{"compound": "hafnium silicate", "space_group": "I41/amd, tetragonal", "system": "B on the Si site, net spin 1 μB at charge 0 and 0 μB at charge -1", "method": "r2SCAN meta-GGA", "mass-weighted atomic displacement between the relaxed 0 and -1 charge states [amu^½ Å]": 2.08, "peak atomic displacement for the 0/-1 charge-state pair [Å]": 0.06}
{"compound": "3C-silicon carbide", "system": "Mo on the Si site, net spin 0 μB at charge +2 and 1 μB at charge +1", "method": "r2SCAN meta-GGA", "mass-weighted atomic displacement between the relaxed +2 and +1 charge states [amu^½ Å]": 0.55, "peak atomic displacement for the +2/+1 charge-state pair [Å]": 0.05}
{"compound": "wurtzite AlN", "space_group": "P63mc", "system": "interstitial Al, net spin 1 μB at charge 0 and 0 μB at charge -1, in a metastable form at charge -1", "method": "HISS", "mass-weighted atomic displacement between the relaxed 0 and -1 charge states [amu^½ Å]": 1.71, "peak atomic displacement for the 0/-1 charge-state pair [Å]": 0.14}
{"compound": "gallium arsenide", "system": "Cl on the As site, net spin 0 μB at charge +2 and 1 μB at charge +1", "method": "r2SCAN meta-GGA", "remark": "one charge is never the lowest (negative U); one charge would lose its carrier to a band", "mass-weighted atomic displacement between the relaxed +2 and +1 charge states [amu^½ Å]": 4.21, "peak atomic displacement for the +2/+1 charge-state pair [Å]": 0.53}
{"compound": "monoclinic HfO2", "space_group": "P21/c", "system": "Al on Hf's site next to a vacancy of O, on the O site with 3 Hf neighbours at a mean 2.08 Å, net spin 1 μB at charge 0 and 0 μB at charge -1, in a metastable form at charge -1", "method": "r2SCAN meta-GGA", "mass-weighted atomic displacement between the relaxed 0 and -1 charge states [amu^½ Å]": 3.09, "peak atomic displacement for the 0/-1 charge-state pair [Å]": 0.19}
{"compound": "zinc oxide", "system": "complex formed by the Zn vacancy and N on the O site, net spin 2 μB at charge -1 and 1 μB at charge -2", "method": "r2SCAN meta-GGA", "remark": "one charge is never the lowest (negative U)", "mass-weighted atomic displacement between the relaxed -1 and -2 charge states [amu^½ Å]": 1.46, "peak atomic displacement for the -1/-2 charge-state pair [Å]": 0.08}
{"compound": "rutile (titanium dioxide)", "system": "Ir on the Ti site, net spin 2 μB at charge +3 and 3 μB at charge +2", "method": "DD-r2SCAN", "remark": "the spin is unsure; depends on the cell's size", "mass-weighted atomic displacement between the relaxed +3 and +2 charge states [amu^½ Å]": 1.08, "peak atomic displacement for the +3/+2 charge-state pair [Å]": 0.06}
{"compound": "alpha-quartz silica", "space_group": "P3221, trigonal", "system": "complex formed by Zr on the Si site and Ga on the Si site, net spin 2 μB at charge +1 and 1 μB at charge 0, in a metastable form at charge 0", "method": "HSE06 hybrid DFT", "remark": "it has rearranged away from the named sites; the same atoms are lower as another defect", "mass-weighted atomic displacement between the relaxed +1 and 0 charge states [amu^½ Å]": 14.41, "peak atomic displacement for the +1/0 charge-state pair [Å]": 1.29}
{"compound": "m-zirconia", "system": "interstitial N, net spin 1 μB at charge +4 and 0 μB at charge +3, in a metastable form at charge +3", "method": "HISS", "remark": "one charge is never the lowest (negative U)", "mass-weighted atomic displacement between the relaxed +4 and +3 charge states [amu^½ Å]": 2.18, "peak atomic displacement for the +4/+3 charge-state pair [Å]": 0.26}
{"compound": "wurtzite GaN", "space_group": "P63mc", "system": "O on N's site next to a vacancy of Ga, net spin 1 μB at charge +1 and 2 μB at charge 0", "method": "r2SCAN meta-GGA", "remark": "the spin is unsure; may be a broken-symmetry spin state", "mass-weighted atomic displacement between the relaxed +1 and 0 charge states [amu^½ Å]": 1.34, "peak atomic displacement for the +1/0 charge-state pair [Å]": 0.09}
{"compound": "α-alumina", "space_group": "R-3c, rhombohedral", "system": "interstitial Pt, net spin 1 μB at charge +1 and 0 μB at charge 0", "method": "DD-r2SCAN", "mass-weighted atomic displacement between the relaxed +1 and 0 charge states [amu^½ Å]": 12.65, "peak atomic displacement for the +1/0 charge-state pair [Å]": 0.80}
{"compound": "an O vacancy near the interface of amorphous SiO2 on monolayer MoS2", "system": "7.3 Å into the amorphous SiO2 from interface 2, at a site bonded to 2 Si", "method": "HSE06+D3(BJ)", "remark": "one site in one model; one charge is only metastable; this method missed its lab check; includes rebonding", "ΔQ between the relaxed geometries of charge states +1 and 0 [amu^½ Å]": 9.7}